1. gaseous NiCpF, name: (cyclopentadienyl)fluoronickel: binary-encounter-Bethe (BEB) theory on G0W0 levels//ωB97X-D3(BJ) (remark: not checked against measurements) Maxwellian electron-impact ionization rate coefficient at Te = 2 eV 3.3e-16 m³/s, Maxwellian electron-impact ionization rate coefficient at Te = 3 eV 2.6e-15 m³/s, Maxwellian electron-impact ionization rate coefficient at Te = 5 eV 1.7e-14 m³/s, Maxwellian electron-impact ionization rate coefficient at Te = 10 eV 9.4e-14 m³/s